Calculated properties

r²SCAN run on RhAgLiF6 (P-31c, no. 163) finished: resistivity–mean free path product along the worst axis = 70.8 ×10⁻¹⁶ Ω m², current spin polarization = -100 %